Computed values

Within r2SCAN, Ca2Ir3O8 in R-3m is found to have a TDDFT absorption depth at 30.4 nm of 12.4 nm, a TDDFT absorption depth at 58.4 nm of 7.9 nm, a reflectance at a wavelength of 30.4 nm from time-dependent density functional theory of 2.9 % and a reflectance at a wavelength of 58.4 nm from time-dependent density functional theory of 7.9 %.
Within r2SCAN, MnP-type nickel monogermanide is found to have a TDDFT absorption depth at 30.4 nm of 25.3 nm, a TDDFT absorption depth at 58.4 nm of 15.1 nm, a reflectance at a wavelength of 30.4 nm from time-dependent density functional theory of 0.38 % and a reflectance at a wavelength of 58.4 nm from time-dependent density functional theory of 10.3 %.
MgCr2V2S8 in Imm2 was studied in r2SCAN, where its TDDFT absorption depth at 30.4 nm equals 110.1 nm, its TDDFT absorption depth at 58.4 nm equals 11.9 nm, its reflectance at a wavelength of 30.4 nm from time-dependent density functional theory equals 0.11 % and its reflectance at a wavelength of 58.4 nm from time-dependent density functional theory equals 17.2 %.